First-principles data

[r²SCAN] monoclinic HfO2 (P21/c), In on Hf's site next to Sr on Hf's site (remark: the host may rearrange around In_Hf–Sr_Hf(-1); the host may rearrange around Sr_Hf(0)): pairing energy (positive if bound) for In_Hf (q = -1) + Sr_Hf (q = 0) ⇌ (In_Hf–Sr_Hf) (q = -1) = 0.60 eV